Computed values

Compound & System & Functional & Remark & Result \\
\hline
aqueous-phase hydrolysis of the Sc-O linkage by H₃O⁺ in the ScCl₂(H₂O)-OSc(OH)₂(H₂O) cluster representing Sc₂O₃ & 3 further explicit waters, etchant at 1 mol/L, hydrolysis & PBE0-D3(BJ)/SMD//B3LYP-D4 & this method missed its lab check; the metal has fewer neighbors than in many solids, so may react far more easily than its film; the metal may hold too few waters; ωB97M-V's barriers on metals are below measured ones; forms with a further bridge, which can be much lower, were left out & effective activation Gibbs energy at 25 °C (maximum rise above the lowest preceding minimum, reactants included) 49.3 kJ/mol; log10(k_Eyring/s⁻¹) per bond at 25 °C with 1 mol/L etchant 4.2 \\
wet-chemical oxidation of the Si-Ge bond of the SiGe model cluster Si(OH)₃-GeH₃ by AcOOH with HF in water & 3 further explicit waters, etchant at 1 mol/L, its parts already together, multistep oxidation & LC-ωPBE-D3(BJ)/SMD//B3LYP-D4 & this method missed its lab check; ωB97M-V's barriers for Ge and SiGe are far above those from measured etch rates & effective activation Gibbs energy at 25 °C (maximum rise above the lowest preceding minimum, reactants included) 100.8 kJ/mol; log10 of the Eyring rate constant per bond (s⁻¹) at 25 °C and 1 M preassociated etchant -4.9 \\
Si-H bond scission in Si(OSiH₃)₂(SiH₃)-H by OH⁻ with N(CH₃)₄⁺ in aqueous solution (model of silicon's native oxide) & 3 further explicit waters, etchant at 1 mol/L, its parts already together, an alternative to the lowest path found, associative path & LC-ωPBE-D3(BJ)/SMD//B3LYP-D4 & this method missed its lab check & effective activation Gibbs energy at 25 °C (maximum rise above the lowest preceding minimum, reactants included) 35.3 kJ/mol \\
Si-P bond hydrolysis of Si(OH)₃-PH₂ (cluster model of P-doped silicon) in water & 3 further explicit waters, in pure water, associative path & LC-ωPBE-D3(BJ)/SMD//B3LYP-D4 & this method missed its lab check & effective activation Gibbs energy at 25 °C (maximum rise above the lowest preceding minimum, reactants included) 95.8 kJ/mol; log₁₀(k_TST/s⁻¹) per bond (pure H₂O, 25 °C) -4.0 \\
aqueous Al-As scission with HBr as the etching species (AlCl₂(H₂O)-AsH₂ cluster for AlAs) & 3 further explicit waters, etchant at 1 mol/L, its parts already together, an alternative to the lowest path found, a path on which the metal first binds the new group & r²SCAN-D4/SMD//B3LYP-D4 & this method missed its lab check; the metal has fewer neighbors than in many solids, so may react far more easily than its film; the metal may hold too few waters; ωB97M-V's barriers on metals are below measured ones & effective activation Gibbs energy at 25 °C (maximum rise above the lowest preceding minimum, reactants included) 50.3 kJ/mol \\
Si–Si bond scission in SiH₃-SiH₃ (Si cluster model) by aqueous HF₂⁻ & 6 further explicit waters, etchant at 1 mol/L, an alternative to the lowest path found, associative path & r²SCAN-D4/SMD//B3LYP-D4 & this method missed its lab check & effective activation Gibbs energy at 25 °C (maximum rise above the lowest preceding minimum, reactants included) 102.3 kJ/mol \\
aqueous cleavage of the Si-Si bond of Si(OH)F-Si on an edge of a ten-atom cage cut from silicon and capped with H, as on a (100) face (a cluster model of silicon) by acid hydrolysis with H3O⁺ & 3 further explicit waters, etchant at 1 mol/L, associative path & LC-ωPBE-D3(BJ)/SMD//B3LYP-D4 & this method missed its lab check; probably too high, as the hydronium must stay beside the bond & effective activation Gibbs energy at 25 °C (maximum rise above the lowest preceding minimum, reactants included) 141.2 kJ/mol; log10(k_Eyring/s⁻¹) per bond at 25 °C with 1 mol/L etchant -11.9 \\
the aqueous cleavage of the Si-O bond of Si(OH)F2-OSiH3 (a cluster model of SiO2) by OH⁻ & 6 further explicit waters, etchant at 1 mol/L, associative path & ωB97M-V/SMD//B3LYP-D4 & this method missed its lab check & effective activation Gibbs energy at 25 °C (maximum rise above the lowest preceding minimum, reactants included) 65.3 kJ/mol; log10(k_Eyring/s⁻¹) per bond at 25 °C with 1 mol/L etchant 1.4 \\
rupture of the Sc–O linkage of Sc(OH)₂(H₂O)–OSi(OH)₃ (a molecular model of scandium silicate) on reaction with H₃PO₄ in water & 3 further explicit waters, etchant at 1 mol/L, an alternative to the lowest path found, a path on which the metal first binds the new group & ωB97M-V/SMD//B3LYP-D4 & this method missed its lab check; the metal has fewer neighbors than in many solids, so may react far more easily than its film; the metal may hold too few waters; ωB97M-V's barriers on metals are below measured ones; forms with a further bridge, which can be much lower, were left out & effective activation Gibbs energy at 25 °C (maximum rise above the lowest preceding minimum, reactants included) 64.0 kJ/mol \\
Si(NH₂)₃-NH₂ + H₃PO₄ reaction in water (Si–N bond breaking, silicon nitride cluster model) & 6 further explicit waters, etchant at 1 mol/L, associative path & ωB97M-V/C-PCM//B3LYP-D4 & this method missed its lab check; ωB97M-V's Si-N barriers are far below those from measured etch rates & effective activation Gibbs energy at 25 °C (maximum rise above the lowest preceding minimum, reactants included) 36.1 kJ/mol; log10(k_Eyring/s⁻¹) per bond at 25 °C with 1 mol/L etchant 6.5 \\
Br₂-induced Ge–Ge bond oxidation in a Ge(GeH₃)(OH)₂-GeH₃ cluster modeling elemental Ge under aqueous conditions & 3 further explicit waters, etchant at 1 mol/L, one-step oxidation & LC-ωPBE-D3(BJ)/SMD//B3LYP-D4 & this method missed its lab check; ωB97M-V's barriers for Ge and SiGe are far above those from measured etch rates & effective activation Gibbs energy at 25 °C (maximum rise above the lowest preceding minimum, reactants included) 95.2 kJ/mol; log10(k_Eyring/s⁻¹) per bond at 25 °C with 1 mol/L etchant -3.9 \\
Si(OH)₃-NH₂ + HF reaction in water (Si–N bond breaking, silicon nitride cluster model) & 4 further explicit waters, etchant at 1 mol/L, associative path & r²SCAN-D4/SMD//B3LYP-D4 & this method missed its lab check; ωB97M-V's Si-N barriers are far below those from measured etch rates & effective activation Gibbs energy at 25 °C (maximum rise above the lowest preceding minimum, reactants included) 15.8 kJ/mol; log10(k_Eyring/s⁻¹) per bond at 25 °C with 1 mol/L etchant 10.0 \\
attack of F⁻(aq) that cleaves the Hf–O linkage in Hf(OSiH₃)₂(OH)–OSiH₃ (a molecular model of hafnium silicate) & 3 further explicit waters, etchant at 1 mol/L, a path on which the metal first binds the new group & r²SCAN-D4/SMD//B3LYP-D4 & this method missed its lab check; the metal has fewer neighbors than in many solids, so may react far more easily than its film; the metal may hold too few waters; ωB97M-V's barriers on metals are below measured ones; forms with a further bridge, which can be much lower, were left out & effective activation Gibbs energy at 25 °C (maximum rise above the lowest preceding minimum, reactants included) 60.1 kJ/mol; log10(k_Eyring/s⁻¹) per bond at 25 °C with 1 mol/L etchant 2.3 \\
hydrolytic cleavage of the tantalum–oxygen bond of the Ta₂O₅ model compound TaO(OH)₂-OTaO(OH)₂ by H2O in an aqueous medium & 4 further explicit waters, in pure water, hydrolysis & r²SCAN-D4/SMD//B3LYP-D4 & this method missed its lab check; the metal has fewer neighbors than in many solids, so may react far more easily than its film; the metal may hold too few waters; ωB97M-V's barriers on metals are below measured ones; forms with a further bridge, which can be much lower, were left out & effective activation Gibbs energy at 25 °C (maximum rise above the lowest preceding minimum, reactants included) 64.3 kJ/mol; log₁₀(k_TST/s⁻¹) per bond (pure H₂O, 25 °C) 1.5 \\
aqueous-phase reaction of H2O with SiF₃-Si(OH)₃ (Si cluster model) that breaks the Si-Si bond & 3 further explicit waters, in pure water, associative path & LC-ωPBE-D3(BJ)/SMD//B3LYP-D4 & this method missed its lab check & effective activation Gibbs energy at 25 °C (maximum rise above the lowest preceding minimum, reactants included) 108.5 kJ/mol; log₁₀(k_TST/s⁻¹) per bond (pure H₂O, 25 °C) -6.2 \\
the aqueous cleavage of the Ge-Ge bond of GeH2(GeH3)-GeH3 (a cluster model of germanium) by OH⁻ & no further explicit waters, etchant at 1 mol/L, associative path & ωB97M-V/C-PCM//B3LYP-D4 & this method missed its lab check; with so few waters the barrier may be far off; ωB97M-V's barriers for Ge and SiGe are far above those from measured etch rates & effective activation Gibbs energy at 25 °C (maximum rise above the lowest preceding minimum, reactants included) 50.7 kJ/mol; log10(k_Eyring/s⁻¹) per bond at 25 °C with 1 mol/L etchant 3.9 \\
aqueous oxidation of the Si-Si bond of SiF3-SiH2CH3 (a cluster model of carbon-doped silicon) by peracetic acid & 3 further explicit waters, etchant at 1 mol/L, multistep oxidation & ωB97M-V/C-PCM//B3LYP-D4 & this method missed its lab check & effective activation Gibbs energy at 25 °C (maximum rise above the lowest preceding minimum, reactants included) 67.9 kJ/mol; log10(k_Eyring/s⁻¹) per bond at 25 °C with 1 mol/L etchant 0.9 \\
GeH(GeH₃)(SiH₃)-SiH₃ + H₂O₂ reaction in water (Ge–Si bond oxidation, cluster model of SiGe) & 3 further explicit waters, etchant at 1 mol/L, an alternative to the lowest path found, multistep oxidation & LC-ωPBE-D3(BJ)/SMD//B3LYP-D4 & this method missed its lab check; ωB97M-V's barriers for Ge and SiGe are far above those from measured etch rates & effective activation Gibbs energy at 25 °C (maximum rise above the lowest preceding minimum, reactants included) 153.9 kJ/mol \\
scission of the Si-N bond of SiH(OH)₂-NHSiH₃ (a Si3N4 model cluster) by H₂F₃⁻ in aqueous solution & 3 further explicit waters, etchant at 1 mol/L, associative path & LC-ωPBE-D3(BJ)/SMD//B3LYP-D4 & this method missed its lab check; ωB97M-V's Si-N barriers are far below those from measured etch rates & effective activation Gibbs energy at 25 °C (maximum rise above the lowest preceding minimum, reactants included) 50.4 kJ/mol; log10(k_Eyring/s⁻¹) per bond at 25 °C with 1 mol/L etchant 4.0 \\
breaking of the silicon-oxygen (Si-O) bond of Si(CF₃)(OH)₂-OSiH₃, a cluster model of a low-k film or a silane monolayer, by HF in water & 3 further explicit waters, etchant at 1 mol/L, an alternative to the lowest path found, associative path & PBE0-D3(BJ)/SMD//B3LYP-D4 & this method missed its lab check & effective activation Gibbs energy at 25 °C (maximum rise above the lowest preceding minimum, reactants included) 36.9 kJ/mol \\
scission of the Si-N bond of Si(NH₂)₂(OH)-NHSiH₃ (a Si3N4 model cluster) by HF₂⁻ in aqueous solution & no further explicit waters, etchant at 1 mol/L, associative path & r²SCAN-D4/SMD//B3LYP-D4 & this method missed its lab check; probably overstates the barrier, as another protonated group would leave first; with so few waters the barrier may be far off; ωB97M-V's Si-N barriers are far below those from measured etch rates & effective activation Gibbs energy at 25 °C (maximum rise above the lowest preceding minimum, reactants included) 76.2 kJ/mol; log10(k_Eyring/s⁻¹) per bond at 25 °C with 1 mol/L etchant -0.6 \\
the aqueous oxidation of the In-As bond of In(OH)2(H2O)-AsH2 (a cluster model of InAs) by H2O2 & 4 further explicit waters, etchant at 1 mol/L, an alternative to the lowest path found, multistep oxidation & ωB97M-V/C-PCM//B3LYP-D4 & this method missed its lab check; probably too high, as this functional overestimates saddles with a long O-O bond; the metal has fewer neighbors than in many solids, so may react far more easily than its film; the metal may hold too few waters; ωB97M-V's barriers on metals are below measured ones & effective activation Gibbs energy at 25 °C (maximum rise above the lowest preceding minimum, reactants included) 131.9 kJ/mol \\
aqueous Zn-S scission with HF as the etching species (Zn(OH)(H₂O)₂-SH cluster for ZnS) & 3 further explicit waters, etchant at 1 mol/L, a path on which the metal first binds the new group & LC-ωPBE-D3(BJ)/SMD//B3LYP-D4 & this method missed its lab check; the metal has fewer neighbors than in many solids, so may react far more easily than its film; the metal may hold too few waters; ωB97M-V's barriers on metals are below measured ones & effective activation Gibbs energy at 25 °C (maximum rise above the lowest preceding minimum, reactants included) 74.4 kJ/mol; log10(k_Eyring/s⁻¹) per bond at 25 °C with 1 mol/L etchant -0.2 \\
Ge–N bond cleavage in GeF₃-NHGe(OH)₃ (a cluster model of an oxidized germanium nitride surface) by OH⁻ in aqueous solution & 3 further explicit waters, etchant at 1 mol/L, an alternative to the lowest path found, associative path & ωB97M-V/SMD//B3LYP-D4 & this method missed its lab check; rough, as a constrained structure stands in for a saddle & effective activation Gibbs energy at 25 °C (maximum rise above the lowest preceding minimum, reactants included) 44.5 kJ/mol \\
splitting of Si(CH₃)F₂–OSiH₃ (a cluster mimicking low-k organosilica) at the Si–O bond by HF under aqueous conditions & 3 further explicit waters, etchant at 1 mol/L, an alternative to the lowest path found, associative path & r²SCAN-D4/SMD//B3LYP-D4 & this method missed its lab check & effective activation Gibbs energy at 25 °C (maximum rise above the lowest preceding minimum, reactants included) 48.6 kJ/mol \\
the aqueous cleavage of the Al-O bond of AlCl2(H2O)-OAl(OH)2(H2O) (a cluster model of Al2O3) by HF2⁻ & 3 further explicit waters, etchant at 1 mol/L, a path on which the metal first binds the new group & ωB97M-V/C-PCM//B3LYP-D4 & this method missed its lab check; the metal has fewer neighbors than in many solids, so may react far more easily than its film; the metal may hold too few waters; ωB97M-V's barriers on metals are below measured ones; forms with a further bridge, which can be much lower, were left out & effective activation Gibbs energy at 25 °C (maximum rise above the lowest preceding minimum, reactants included) 42.9 kJ/mol; log10(k_Eyring/s⁻¹) per bond at 25 °C with 1 mol/L etchant 5.3 \\
aqueous-phase Si–C bond cleavage by H2O in SiF₃-CH₂Si(OH)₃ (SiC or SiCO cluster model) & 3 further explicit waters, in pure water, an alternative to the lowest path found, associative path & r²SCAN-D4/SMD//B3LYP-D4 & this method missed its lab check & effective activation Gibbs energy at 25 °C (maximum rise above the lowest preceding minimum, reactants included) 133.9 kJ/mol \\
wet-etch step in which H₂O₂ cleaves the In-N bond of In(NH₂)₂(NH₃)-NHIn(NH₂)₂(NH₃), a cluster representing InN, in water without breaking its own O-O bond & 3 further explicit waters, etchant at 1 mol/L, a path on which the metal first binds the new group & PBE0-D3(BJ)/SMD//B3LYP-D4 & this method missed its lab check; the metal has fewer neighbors than in many solids, so may react far more easily than its film; the metal may hold too few waters; ωB97M-V's barriers on metals are below measured ones; forms with a further bridge, which can be much lower, were left out & effective activation Gibbs energy at 25 °C (maximum rise above the lowest preceding minimum, reactants included) 44.2 kJ/mol; log10(k_Eyring/s⁻¹) per bond at 25 °C with 1 mol/L etchant 5.1 \\
the aqueous cleavage of the Si-O bond of SiF3-OSiH3 (a cluster model of SiO2) by NH2OH (by its O) & 3 further explicit waters, etchant at 1 mol/L, associative path & ωB97M-V/C-PCM//B3LYP-D4 & this method missed its lab check & effective activation Gibbs energy at 25 °C (maximum rise above the lowest preceding minimum, reactants included) 42.0 kJ/mol; log10(k_Eyring/s⁻¹) per bond at 25 °C with 1 mol/L etchant 5.4 \\
Si–Si bond scission by HF₂⁻ in water for the silicon model cluster SiH(SiH₃)₂–SiH₃ & no further explicit waters, etchant at 1 mol/L, an alternative to the lowest path found, associative path & ωB97M-V/C-PCM//B3LYP-D4 & this method missed its lab check; with so few waters the barrier may be far off & effective activation Gibbs energy at 25 °C (maximum rise above the lowest preceding minimum, reactants included) 89.5 kJ/mol \\
hydrolytic splitting of the Ge–Ge bond of the Ge model cluster GeH(OH)₂-GeH₃ in water with the help of H₃PO₄ & 3 further explicit waters, etchant at 1 mol/L, direct path with no adduct & PBE0-D3(BJ)/SMD//B3LYP-D4 & this method missed its lab check; ωB97M-V's barriers for Ge and SiGe are far above those from measured etch rates & effective activation Gibbs energy at 25 °C (maximum rise above the lowest preceding minimum, reactants included) 145.9 kJ/mol; log10(k_Eyring/s⁻¹) per bond at 25 °C with 1 mol/L etchant -12.8 \\
Si–Cl bond rupture by F⁻(aq) in the post-halogen-etch silicon model cluster Si(SiH₃)₃–Cl & 4 further explicit waters, etchant at 1 mol/L, associative path & r²SCAN-D4/SMD//B3LYP-D4 & this method missed its lab check; rough, as its top isn't a saddle & effective activation Gibbs energy at 25 °C (maximum rise above the lowest preceding minimum, reactants included) 28.2 kJ/mol; log10(k_Eyring/s⁻¹) per bond at 25 °C with 1 mol/L etchant 7.9 \\